DFT results

r²SCAN+U gives Cs5Co2O7 (space group Fmmm) a computed band gap of 1.07 eV. GGA-PBE predicts that Ba3Co(CN)3 (space group P63/m) has a computed band gap of 0.72 eV. HSE gives TaBr5 (space group C2/m) a computed band gap of 2.87 eV. r²SCAN+rVV10 gives PtI2 (space group P42/m) a computed band gap of 0.71 eV. HSE predicts that AsAu₃Se₃ (space group R3c, no. 161) has a computed band gap of 1.64 eV. HSE gives Rb2TlLu2F9 (space group P-3m1) a computed band gap of 5.31 eV. r²SCAN+U predicts that CoO₅Sr₃ (space group P6₃mc, no. 186) has a computed band gap of 0.86 eV. HSE gives BaO₆PbRaTe (space group I4̄, no. 82) a computed band gap of 2.94 eV.